| formula | symmetry | system | method | remark | result |
|---|---|---|---|---|---|
| monoclinic ZrO2 | P21/c | Cu migration by the interstitial mechanism, path: the lowest for long-range travel, charge +2 | PBEsol | not checked against measurements | migration barrier E_m 2.76 eV |
| Si₄₄N₆₂H₂₆ model of a-SiN:H with 20% hydrogen content | - | reaction Si-N + H2S → Si-SH + H-N of one molecule with one Si-N bond, for one representative 1.75 Å Si–N bond, attacked Si coordinated by 4 N, leaving N by 3 Si, at 112° and 124° to the breaking bond | r²SCAN on r²SCAN+rVV10 geometries | not checked against measurements; the glass is a bond-switching model | initial-state energy (molecule next to the bond) referenced to the free gas and the bare glass 1.22 eV |
| non-crystalline In–Ga–Zn oxide with [In]:[Ga]:[Zn] = 5:1:3 | - | Ga atom (bonded to 4 O; 3.52 Å from the defect) at an O vacancy (charge 0; the missing O was bonded to 2 In, 1 Ga and 1 Zn; nearest metals Ga at 1.8 Å, In at 2.1 Å, In at 2.1 Å, Zn at 2.5 Å and Ga at 3.5 Å) | LAK on r²SCAN geometries | such values missed their lab check; a learned potential made the glass | gallium-71 quadrupolar coupling C_Q 8.0 MHz |
| gas-phase reaction GaH2(nPr) → GaH3 + propene | - | - | transition-state theory on PBE0-D3(BJ) | not checked against measurements | log10 of the high-pressure-limit rate constant in s⁻¹ at 200 °C -0.8; log10 of the high-pressure-limit rate constant in s⁻¹ at 300 °C 1.5; log10 of the high-pressure-limit rate constant in s⁻¹ at 400 °C 3.2 |
| hydroxylated m-HfO₂(-111) slab with 2.3 singly coordinated and 2.3 bridge-bonded OH groups per nm² of surface | - | Hf atom (in C6H18HfN3; bonded to 3 N, and to 2 O of the surface) of reacted Hf(NMe2)4 (split into C6H18HfN3 (on Hf and O) and C2H7N (with H from the slab, with no bond to the surface)), adsorption density 0.76 nm⁻² | r²SCAN ΔSCF on r²SCAN+rVV10 geometries | its lab check passed, but had no case like this; its calibration, in a metal, may not carry over; other products may be lower; less sure for a transition metal in a compound | Hf 4f7/2 XPS peak position on a binding-energy scale zeroed at the adsorbate-free surface's vacuum level and calibrated with one measured line 20.59 eV |
| the asymmetric 46.4° grain boundary (12 -11 5)/(16 -3 -5) (Σ29) in bcc Mo | - | - | RPBE | not checked against measurements | γ_GB 1.95 J m-2 |
| Cl_O in the TaN(001)/a-Al₂O₃/TaN(001) stack with 4.8 excess O per nm² | - | 2.0 Å from the outermost atomic plane of the electrode at interface 1, coordinated by 2 Al and 1 Ta, 8.0×10¹³ cm⁻² | PBEsol | one site in one model | Bader electron transfer from the defect to the electrode 0.42; atoms-in-molecules (AIM) net charge on the chlorine atom -0.78 e |
| Ir(111) with a quarter monolayer of O adsorbed at fcc hollows in a (2×2) pattern | - | surface Ir atom (bonded to 9 Ir, and to S of the adsorbate; 1.2 Å below the adsorbate-free surface's top heavy atom) beside intact adsorbed COS, adsorption density 0.98 nm⁻² | r²SCAN on r²SCAN+rVV10 geometries | at best metastable, as a reacted form is lower | initial-state Bader charge of Ir (no core hole) 0.03 e; atoms-in-molecules (AIM) charge on Ir with the core vacancy present and its charge counted -0.14 e |